crystal & space group & case & method & remark & result \\
\hline
the gas-phase dissociative electron attachment e⁻ + Ti(MeCp)H3 → TiH3 + MeCp⁻ & - & - & CCSD(T)//ωB97X-D3(BJ) & not checked against measurements; some of this molecule's thresholds have a large triples correction & 0 K thermochemical threshold energy 2.63 eV \\
wurtzite AlN & P6$_3$mc & pair made of a substitutional Si impurity at the Al site and a N-site vacancy, total spin moment of 1 μB in the -1 charge state and 0 μB in the -2 charge state, with a metastable structure in the -1 charge state & HISS & one charge is never the lowest (negative U); this method missed its lab check & (1-/2-) defect level above the top of the valence band 5.08 eV; (1-/2-) defect level below the bottom of the conduction band 1.54 eV \\